{"compound": "Zn diffusion along the Σ13 (320)[001] symmetric tilt grain boundary in fcc Cu", "method": "PBEsol", "remark": "the same calculation in r2SCAN missed its lab check", "migration energy of the Zn–vacancy pair on Cu sites along [001] [eV]": 0.64, "migration energy of the Zn–vacancy pair on Cu sites along [2-30] [eV]": 1.32, "zinc interstitial or interstitialcy migration barrier in the [001] direction [eV]": 0.97}